DFT results

amorphous In-Ga-Zn oxide (In:Ga:Zn = 1:3:6), O atom (neighbours Ga at 1.85 Å (which has 4 O), Zn at 1.97 Å (3 O), Zn at 2.04 Å (5 O), Zn at 2.21 Å (4 O); 2.92 Å from the defect) at an O vacancy (charge 0; the missing O was bonded to 1 Ga and 3 Zn; nearest metals Ga at 1.6 Å, Zn at 1.6 Å, Zn at 2.1 Å, Zn at 2.4 Å and Ga at 3.4 Å), 1 eV broadening, energy scale calibrated to ZnO's measured peak / r2SCAN with a full core hole (remark: such values missed their lab check; a learned potential made the glass) / rising-edge energy at 0.25 Mb in the O K-edge absorption spectrum 532.07 eV / center of gravity of the O K-edge absorption from 528 to 548 eV 538.91 eV / energy of the 1st of 4 peaks in the oxygen K-edge X-ray absorption spectrum 535.1 eV / O K-edge absorption peak energy (2nd of 4 peaks) 537.7 eV / oxygen K-edge NEXAFS peak position (3rd peak out of 4) 543.2 eV / energy position of peak 4 of 4 in the O K-edge X-ray absorption near-edge structure 546.4 eV